r2SCAN+rVV10 run on initially bare rutile SnO2(110), after replacing 7.0 O per nm² by S, 1.29 nm² slab cell (remark: from a provisional projection; sensitive to the slab's thickness) finished: ⟨ICOHP⟩ of intact Sn–O back bonds, before modification, surface Sn sites taking up 2 added S = -4.45 eV, average Sn-O back-bond ICOHP after surface modification (unbroken bonds, surface Sn with 2 added S) = -4.23 eV